Relaxed structures from a DFT study of Be on Ga's site at the Ga core of the Frank partial of vacancy type in GaAs (F-43m)

They can include metastable forms and reference structures, such as a clean host or a free molecule. Learned potentials proposed many of the starting structures, and made any amorphous part.

The defect in the dipole's cell (As308BeGa307, charge +1), relaxed in r2SCAN:
616
Lattice="21.3215 -21.2769 -1.8854 20.0624 21.2769 1.9412 0 0 16.0337" pbc="T T T"
Ga 26.292 -11.043 0.029
As 26.297 -8.585 0.034
Ga 28.544 -7.615 0.012
As 33.055 -7.44 0.048
Ga 7.865 -6.638 0.043
As 28.518 -5.204 0.028
Ga 24.018 -4.551 0.045
As 7.916 -4.17 0.032
Ga 30.579 -3.904 0.05
Ga 10.28 -3.616 -0.032
Ga 3.349 -2.956 0.031
As 24.128 -2.115 0.043
Ga 29.575 -1.713 0.023
As 3.49 -0.472 0.043
As 19.104 -18.345 0.09
Ga 21.493 -17.581 0.093
As 21.584 -15.118 0.072
Ga 23.942 -14.339 0.06
Ga 16.952 -14.101 0.075
As 23.972 -11.877 0.05
As 17.004 -11.636 0.07
Ga 19.351 -10.949 0.065
Ga 12.437 -10.395 0.075
As 19.383 -8.499 0.063
As 12.45 -7.943 0.089
Ga 21.706 -7.758 0.053
Ga 14.82 -7.387 0.059
Ga 35.264 -6.264 0.051
As 21.716 -5.311 0.054
As 14.852 -4.956 0.062
Ga 17.198 -4.328 0.067
As 35.274 -3.738 0.053
Ga 37.63 -2.855 0.057
As 17.253 -1.909 0.091
Ga 19.567 -1.176 0.07
Ga 26.402 -1.248 0.078
Ga 12.707 -0.595 0.096
As 37.699 -0.357 0.05
Ga 14.962 2.119 0.22
As 12.608 1.736 0.872
Ga 9.472 7.57 1.787
As 7.36 6.182 1.939
As 14.091 7.656 1.924
As 9.533 10.028 1.877
Ga 11.679 11.346 1.917
Ga 27.46 -14.29 2.035
As 27.476 -11.789 2.041
Ga 29.687 -10.618 2.015
As 29.763 -8.156 2.035
Ga 25.156 -7.772 2.042
As 25.164 -5.321 2.041
As 4.503 -3.835 2.032
Ga 6.893 -3.165 2.034
Ga 34.018 -2.971 2.044
Ga 23.009 -1.265 2.046
As 7.17 -0.653 2.023
As 34.056 -0.322 2.042
Ga 4.809 0.317 2.021
Ga 31.87 0.96 2.042
As 22.972 1.168 2.039
Ga 25.257 1.962 1.992
As 4.968 2.817 2.01
As 32.159 3.454 2.016
Ga 7.376 3.607 2.018
Ga 34.547 4.03 2.021
As 25.298 4.365 2.017
As 18.535 4.523 2.044
Ga 27.626 4.979 1.969
Ga 20.817 5.307 2.022
As 34.654 6.517 2.009
As 27.728 7.395 1.996
As 20.843 7.744 1.993
Ga 30.112 7.882 1.995
Ga 23.153 8.489 1.992
Ga 16.334 8.586 1.963
As 30.129 10.333 1.996
As 23.185 10.928 1.982
As 16.304 11.028 1.951
Ga 25.526 11.603 1.992
Ga 18.607 11.868 1.964
As 25.563 14.05 1.98
As 18.633 14.324 1.956
Ga 20.972 15.106 1.966
As 21.04 17.565 1.96
As 22.679 -18.409 2.102
Ga 17.943 -17.489 2.092
As 25.119 -15.149 2.067
As 18.064 -15.011 2.08
Ga 20.428 -14.277 2.077
As 20.482 -11.815 2.068
As 13.553 -11.328 2.069
Ga 22.819 -11.047 2.057
Ga 15.907 -10.711 2.073
As 22.845 -8.589 2.054
As 15.927 -8.263 2.074
As 8.96 -7.565 2.055
Ga 18.275 -7.622 2.068
Ga 11.31 -6.961 2.064
Ga 31.878 -6.742 2.058
As 18.3 -5.186 2.072
As 11.327 -4.478 2.07
Ga 20.615 -4.459 2.06
Ga 27.432 -4.413 2.058
As 31.836 -4.238 2.101
Ga 13.737 -4.114 2.067
As 20.7 -2.021 2.063
As 27.804 -1.978 2.06
As 13.712 -1.719 2.076
Ga 16.089 -1.075 2.082
Ga 38.936 0.452 2.055
As 16.265 1.316 2.096
Ga 18.532 2.094 2.067
Ga 13.993 5.263 2.128
As 11.57 4.746 2.538
As 12.749 1.498 3.388
As 10.849 6.883 3.663
Ga 12.894 8.282 3.905
As 12.888 10.715 3.924
As 15.142 14.252 3.945
Ga 26.278 -11.039 4.045
As 26.289 -8.58 4.047
As 12.449 -7.938 4.045
Ga 28.516 -7.563 4.028
As 33.068 -7.463 4.041
As 28.569 -5.169 4.042
Ga 24.025 -4.561 4.049
Ga 30.44 -3.53 4.042
Ga 3.35 -2.96 4.028
Be 29.336 -1.61 3.951
Ga 26.418 -1.295 4.036
As 3.496 -0.477 4.001
As 30.472 0.304 4.012
Ga 1.156 0.395 3.996
Ga 35.332 0.513 4.04
As 26.357 1.111 4.019
Ga 28.628 1.823 3.981
Ga 15.044 2.113 4.029
As 8.555 2.612 4.046
As 35.62 3.044 4.027
Ga 3.749 3.65 3.996
As 28.77 4.177 4.005
As 21.906 4.45 4.037
Ga 31.178 4.515 4.011
Ga 24.197 5.212 4.015
Ga 17.429 5.349 4.046
As 31.223 6.961 4.008
Ga 33.594 7.493 4.014
As 24.27 7.633 4.001
As 17.436 7.781 3.987
Ga 26.612 8.269 3.996
Ga 19.729 8.59 3.997
As 26.646 10.703 3.994
As 19.745 11.037 3.975
Ga 29.018 11.254 3.999
Ga 15.125 11.775 3.953
Ga 22.069 11.801 3.983
As 22.117 14.255 3.973
Ga 24.471 14.97 3.983
Ga 17.459 15.13 3.957
As 17.494 17.599 3.951
Ga 19.864 18.398 3.959
As 19.957 20.876 3.951
As 19.106 -18.346 4.1
Ga 21.495 -17.584 4.106
As 21.582 -15.121 4.084
Ga 23.939 -14.343 4.074
Ga 16.953 -14.103 4.082
As 23.964 -11.879 4.063
As 17.005 -11.639 4.075
Ga 19.353 -10.95 4.072
Ga 12.44 -10.391 4.059
As 19.385 -8.5 4.07
Ga 21.709 -7.759 4.06
Ga 14.816 -7.37 4.084
Ga 7.858 -6.634 4.059
Ga 35.265 -6.26 4.059
As 21.72 -5.312 4.061
As 14.842 -4.934 4.094
Ga 17.193 -4.326 4.077
As 7.901 -4.163 4.063
As 35.263 -3.731 4.052
Ga 37.621 -2.855 4.064
As 24.129 -2.121 4.051
As 17.253 -1.906 4.067
Ga 19.567 -1.171 4.056
Ga 12.711 -0.787 4.135
As 37.685 -0.356 4.059
Ga 8.246 0.111 4.148
As 19.576 1.261 4.099
Ga 21.874 2.016 4.057
As 15.17 4.505 4.088
Ga 10.27 -3.641 4.176
Ga 11.029 3.092 4.252
As 10.354 -1.223 4.816
Ga 9.557 7.329 5.787
As 9.598 9.877 5.832
As 7.348 6.145 5.901
As 13.991 7.527 5.939
Ga 11.681 11.317 5.925
Ga 27.494 -14.312 6.047
As 27.49 -11.806 6.036
Ga 29.716 -10.665 5.956
As 29.775 -8.188 5.999
Ga 31.875 -6.747 6.018
Ga 27.427 -4.409 6.022
As 31.833 -4.239 5.982
As 4.467 -3.85 6.041
As 27.796 -1.975 6.027
As 34.047 -0.325 6.042
Ga 4.662 0.337 6.03
Ga 31.87 0.959 5.982
Ga 25.26 1.966 6.037
As 4.952 2.819 5.999
As 32.162 3.451 6.014
Ga 7.376 3.599 6.018
Ga 34.555 4.028 6.028
As 25.3 4.366 6.028
Ga 27.616 5 6.019
Ga 20.802 5.298 6.042
As 34.654 6.516 6.024
As 27.733 7.407 6.01
As 20.853 7.737 5.998
Ga 30.121 7.885 6.014
Ga 16.245 8.518 5.98
Ga 23.159 8.488 6.003
As 30.131 10.335 6.007
As 23.187 10.926 5.989
As 16.279 10.981 5.962
Ga 25.53 11.589 5.996
Ga 18.586 11.845 5.975
As 25.562 14.04 5.99
As 18.622 14.307 5.963
Ga 20.964 15.097 5.972
As 21.038 17.559 5.962
As 22.69 -18.408 6.114
Ga 17.941 -17.487 6.1
As 25.137 -15.151 6.075
As 18.062 -15.009 6.089
Ga 20.424 -14.277 6.086
As 20.479 -11.814 6.078
As 13.541 -11.31 6.078
Ga 22.815 -11.046 6.067
Ga 15.905 -10.726 6.079
As 22.843 -8.588 6.065
As 15.928 -8.282 6.077
Ga 25.152 -7.769 6.051
As 8.974 -7.572 6.06
Ga 18.274 -7.627 6.075
Ga 11.36 -7.09 6.077
As 25.16 -5.318 6.057
As 18.297 -5.192 6.077
As 11.413 -4.663 6.083
Ga 20.612 -4.464 6.065
Ga 13.749 -4.011 6.101
Ga 6.835 -3.167 6.064
Ga 34.014 -2.98 6.053
As 20.673 -2.026 6.066
As 13.86 -1.568 6.142
Ga 22.99 -1.281 6.052
Ga 16.209 -1.034 6.088
As 6.922 -0.638 6.084
Ga 38.949 0.451 6.057
As 22.993 1.154 6.051
As 16.061 1.368 6.135
Ga 18.391 2.109 6.08
As 18.507 4.535 6.07
Ga 13.896 5.078 6.074
As 12.11 3.432 6.386
As 10.384 -1.187 7.343
As 10.704 6.862 7.843
Ga 12.827 8.204 7.936
As 12.87 10.666 7.934
Ga 26.291 -11.045 8.045
As 26.295 -8.587 8.049
Ga 28.544 -7.622 8.021
As 33.055 -7.441 8.031
As 28.521 -5.212 8.036
As 7.916 -4.17 8.048
Ga 30.589 -3.916 8.039
Ga 10.28 -3.616 7.985
Ga 3.35 -2.956 8.046
Ga 29.52 -1.76 8.044
Ga 26.388 -1.322 7.996
Ga 8.333 0.208 7.963
Ga 1.154 0.397 8.034
As 30.543 0.455 8.049
Ga 35.331 0.52 8.044
As 19.581 1.255 8.047
Ga 21.877 2.014 8.047
As 8.586 2.82 8.045
As 35.617 3.048 8.038
Ga 3.769 3.65 8.005
As 28.766 4.182 8.042
As 21.914 4.447 8.041
Ga 31.18 4.5 8.03
Ga 24.202 5.209 8.042
As 31.222 6.951 8.022
Ga 33.589 7.504 8.026
As 24.268 7.63 8.013
As 17.444 7.781 7.981
Ga 26.611 8.265 8.021
Ga 19.735 8.587 7.993
As 26.643 10.698 8.003
As 19.746 11.033 7.98
Ga 29.012 11.251 8.01
Ga 15.105 11.758 7.957
Ga 22.068 11.796 7.99
As 15.136 14.244 7.951
As 22.108 14.248 7.98
Ga 24.457 14.959 7.987
Ga 17.456 15.127 7.963
As 17.497 17.599 7.954
Ga 19.871 18.401 7.964
As 19.984 20.878 7.956
As 19.104 -18.344 8.106
Ga 21.494 -17.581 8.109
As 21.584 -15.119 8.089
Ga 23.942 -14.34 8.076
Ga 16.955 -14.098 8.094
As 23.971 -11.877 8.067
As 17.004 -11.635 8.087
Ga 19.351 -10.949 8.082
Ga 12.437 -10.396 8.096
As 19.381 -8.5 8.08
As 12.45 -7.943 8.106
Ga 21.704 -7.76 8.07
Ga 14.819 -7.387 8.076
Ga 7.865 -6.638 8.06
Ga 35.262 -6.262 8.064
As 21.71 -5.315 8.071
As 14.852 -4.956 8.078
Ga 24.012 -4.56 8.058
Ga 17.198 -4.328 8.084
As 35.269 -3.732 8.056
Ga 37.627 -2.853 8.067
As 24.1 -2.123 8.061
As 17.254 -1.909 8.105
Ga 19.568 -1.177 8.084
Ga 12.707 -0.596 8.112
As 3.491 -0.472 8.058
As 37.685 -0.354 8.056
As 26.337 1.09 8.061
Ga 28.587 1.835 8.085
As 15.111 4.521 8.117
Ga 17.384 5.351 8.08
Ga 14.959 2.118 8.233
Ga 10.73 4.357 8.16
As 12.605 1.736 8.887
Ga 9.472 7.569 9.803
As 14.09 7.656 9.94
As 9.533 10.027 9.891
Ga 11.679 11.344 9.923
Ga 29.687 -10.629 10.031
As 29.761 -8.166 10.048
Ga 27.418 -4.403 10.04
As 4.503 -3.836 10.047
Ga 6.893 -3.165 10.05
As 27.729 -1.966 10.045
As 7.171 -0.653 10.04
Ga 4.809 0.316 10.037
As 4.968 2.817 10.027
As 32.169 3.475 10.048
Ga 7.376 3.606 10.034
Ga 34.558 4.038 10.043
As 25.299 4.36 10.044
Ga 20.818 5.306 10.047
As 7.36 6.182 9.955
As 34.657 6.522 10.032
As 27.727 7.393 10.027
As 20.844 7.743 10.008
Ga 30.113 7.878 10.032
Ga 23.154 8.488 10.017
Ga 16.333 8.586 9.979
As 30.129 10.33 10.016
As 23.186 10.927 9.998
As 16.304 11.027 9.966
Ga 25.526 11.602 10
Ga 18.607 11.868 9.98
As 25.563 14.049 9.991
As 18.633 14.323 9.971
Ga 20.972 15.105 9.982
As 21.04 17.564 9.974
As 22.678 -18.41 10.118
Ga 17.943 -17.489 10.111
As 25.118 -15.151 10.084
As 18.066 -15.011 10.098
Ga 20.429 -14.277 10.094
Ga 27.46 -14.293 10.052
As 20.482 -11.815 10.085
As 27.475 -11.792 10.057
As 13.551 -11.33 10.088
Ga 22.819 -11.048 10.073
Ga 15.905 -10.713 10.091
As 22.844 -8.59 10.071
As 15.926 -8.264 10.092
Ga 25.155 -7.775 10.056
As 8.961 -7.562 10.072
Ga 18.274 -7.623 10.085
Ga 11.311 -6.958 10.081
Ga 31.895 -6.799 10.056
As 25.157 -5.323 10.06
As 18.298 -5.187 10.089
As 11.328 -4.476 10.087
Ga 20.612 -4.46 10.078
As 31.893 -4.285 10.061
Ga 13.738 -4.113 10.084
Ga 34.055 -2.958 10.063
As 20.691 -2.022 10.08
As 13.713 -1.718 10.093
Ga 22.997 -1.263 10.071
Ga 16.091 -1.075 10.098
As 34.072 -0.315 10.056
Ga 38.936 0.454 10.061
Ga 31.909 0.989 10.077
As 22.966 1.168 10.069
As 16.265 1.316 10.107
Ga 25.252 1.956 10.094
Ga 18.532 2.093 10.075
As 18.535 4.522 10.06
Ga 27.625 4.978 10.084
Ga 13.993 5.263 10.144
As 11.57 4.745 10.554
As 12.75 1.499 11.403
As 10.849 6.883 11.678
Ga 12.893 8.284 11.92
As 12.885 10.717 11.935
Ga 28.517 -7.59 12.046
Ga 3.35 -2.962 12.044
As 3.495 -0.478 12.016
Ga 1.154 0.395 12.011
Ga 15.046 2.113 12.043
Ga 3.749 3.649 12.012
As 31.217 6.946 12.037
Ga 33.584 7.49 12.038
As 24.27 7.626 12.019
As 17.436 7.78 12.003
Ga 26.603 8.294 12.014
Ga 19.73 8.589 12.014
As 26.642 10.721 12.004
As 19.746 11.036 11.991
Ga 29.018 11.258 12.018
Ga 15.125 11.773 11.967
Ga 22.07 11.801 12
As 15.142 14.251 11.956
As 22.117 14.256 11.988
Ga 24.471 14.969 11.997
Ga 17.46 15.13 11.971
As 17.496 17.6 11.961
Ga 19.865 18.399 11.972
As 19.957 20.876 11.961
As 19.106 -18.345 12.119
Ga 21.495 -17.585 12.124
As 21.582 -15.121 12.102
Ga 23.939 -14.344 12.092
Ga 16.952 -14.103 12.099
As 23.963 -11.88 12.08
As 17.005 -11.639 12.092
Ga 19.353 -10.95 12.089
Ga 26.278 -11.045 12.062
Ga 12.441 -10.385 12.077
As 26.285 -8.585 12.065
As 19.384 -8.501 12.087
As 12.451 -7.933 12.062
Ga 21.708 -7.76 12.077
As 33.076 -7.473 12.06
Ga 14.817 -7.368 12.102
Ga 7.858 -6.631 12.075
Ga 35.274 -6.27 12.074
As 21.716 -5.314 12.079
As 28.5 -5.19 12.057
As 14.842 -4.932 12.111
Ga 24.019 -4.557 12.068
Ga 17.193 -4.325 12.095
As 7.901 -4.16 12.08
Ga 30.559 -3.895 12.058
As 35.281 -3.739 12.068
Ga 37.636 -2.854 12.079
As 24.106 -2.12 12.074
As 17.252 -1.906 12.086
Ga 29.547 -1.712 12.062
Ga 19.565 -1.171 12.078
Ga 26.369 -1.248 12.068
As 37.704 -0.356 12.069
As 30.534 0.496 12.062
Ga 35.36 0.518 12.058
As 26.398 1.137 12.069
As 19.558 1.261 12.111
Ga 21.85 2.02 12.079
As 8.556 2.612 12.062
As 35.621 3.049 12.051
As 28.742 4.123 12.066
As 15.169 4.506 12.105
As 21.912 4.452 12.056
Ga 31.131 4.493 12.061
Ga 24.213 5.198 12.07
Ga 17.429 5.348 12.063
Ga 10.27 -3.639 12.193
Ga 12.712 -0.786 12.153
Ga 8.245 0.111 12.165
Ga 11.03 3.092 12.27
As 10.354 -1.221 12.833
Ga 28.612 1.828 12.812
Ga 9.558 7.325 13.804
As 9.598 9.873 13.85
As 7.348 6.144 13.918
Ga 11.685 11.307 13.943
Ga 29.717 -10.671 13.975
As 29.774 -8.193 14.023
Ga 4.66 0.337 14.047
As 4.951 2.818 14.016
As 32.159 3.419 14.046
Ga 7.376 3.598 14.034
As 25.343 4.338 14.047
Ga 27.665 5.071 14.041
As 34.654 6.515 14.043
As 13.99 7.529 13.955
As 27.712 7.465 14.028
As 20.854 7.738 14.015
Ga 30.109 7.893 14.033
Ga 16.246 8.518 13.997
Ga 23.161 8.488 14.019
As 30.136 10.342 14.024
As 23.186 10.927 14.006
As 16.278 10.981 13.978
Ga 25.527 11.597 14.012
Ga 18.586 11.845 13.991
As 25.561 14.046 14.006
As 18.622 14.308 13.979
Ga 20.964 15.098 13.988
As 21.038 17.559 13.978
As 22.69 -18.408 14.131
Ga 17.938 -17.488 14.119
As 25.137 -15.151 14.092
As 18.062 -15.01 14.106
Ga 20.424 -14.277 14.103
Ga 27.495 -14.314 14.065
As 20.48 -11.814 14.094
As 27.49 -11.808 14.054
As 13.541 -11.31 14.094
Ga 22.816 -11.045 14.085
Ga 15.904 -10.726 14.096
As 22.844 -8.587 14.082
As 15.928 -8.283 14.093
Ga 25.154 -7.768 14.071
As 8.975 -7.567 14.077
Ga 18.273 -7.628 14.092
Ga 11.361 -7.087 14.093
Ga 31.892 -6.791 14.057
As 25.158 -5.316 14.073
As 18.296 -5.193 14.095
As 11.413 -4.661 14.101
Ga 20.61 -4.464 14.084
Ga 27.416 -4.385 14.068
As 31.89 -4.274 14.062
Ga 13.749 -4.01 14.118
As 4.467 -3.85 14.059
Ga 6.834 -3.166 14.081
Ga 34.068 -2.963 14.073
As 20.671 -2.029 14.089
As 27.749 -1.952 14.067
Ga 22.984 -1.267 14.081
Ga 16.209 -1.033 14.106
As 6.921 -0.637 14.101
As 34.124 -0.339 14.065
Ga 38.953 0.452 14.078
Ga 31.944 0.88 14.058
As 22.946 1.162 14.07
Ga 25.221 1.908 14.061
Ga 18.384 2.111 14.098
Ga 34.534 4.029 14.051
As 18.506 4.536 14.088
Ga 13.895 5.08 14.091
Ga 20.803 5.298 14.06
As 13.86 -1.567 14.16
As 16.057 1.369 14.151
As 12.111 3.431 14.404
Ga 28.613 1.829 15.3
As 10.384 -1.186 15.36
As 10.704 6.863 15.861
Ga 8.332 0.208 15.981
Ga 3.769 3.65 16.022
As 28.742 4.13 16.02
Ga 31.133 4.486 16.035
Ga 24.216 5.2 16.022
As 31.217 6.942 16.032
Ga 33.579 7.503 16.039
As 24.267 7.627 16.028
As 17.445 7.781 15.999
Ga 12.827 8.205 15.955
Ga 26.601 8.292 16.038
Ga 19.736 8.587 16.009
As 12.869 10.668 15.957
As 26.639 10.718 16.026
As 19.746 11.034 15.998
Ga 29.012 11.257 16.024
Ga 15.106 11.757 15.974
Ga 22.068 11.797 16.006
As 15.138 14.242 15.971
As 22.108 14.249 15.997
Ga 24.457 14.959 16.006
Ga 17.457 15.127 15.981
As 17.499 17.599 15.974
Ga 19.873 18.4 15.982
As 19.987 20.878 15.973
Ga 1.153 0.397 16.054
As 30.537 0.502 16.05
Ga 35.351 0.513 16.08
As 26.401 1.139 16.051
As 19.565 1.256 16.07
Ga 21.855 2.017 16.065
As 8.586 2.821 16.063
As 35.617 3.044 16.054
As 15.111 4.523 16.135
As 21.919 4.45 16.057
Ga 17.384 5.352 16.096
Ga 10.73 4.357 16.178
